Compound & Symmetry & Method & Result \\
\hline
CoN$_4$Na$_2$O$_{12}$ & P2$_1$/c, no. 14 & HSE06 hybrid DFT & computed energy gap 5.08 eV \\
Mn-Pd-Cu compound MnPd$_{12}$Cu$_6$ & R$\bar{3}$, no. 148 & r2SCAN meta-GGA & total magnetic moment per atom 0.00 Bohr magnetons per atom \\
ScZrFe4 & F-43m & r2SCAN meta-GGA & bare intraband plasma frequency ħω_p 3.14 eV; energy of the lowest plasmon mode 9.21 eV; plasmonic quality factor −ε$_1$/ε$_2$ at 633 nm 0.12; percentage of solar radiation absorbed by an opaque slab 41 %; luminous transmittance of a 10 nm thick film 20 %; mean imaginary part of the interband dielectric function from 800 to 2500 nm 42 \\
Hf2Rh3Zn2 & C2/m & r2SCAN meta-GGA & abs. cross section per particle volume (small sphere in water, 400–700 nm) 14 μm²/μm³; abs. cross section per particle volume (small sphere in water, 700–1350 nm) 5.2 μm²/μm³ \\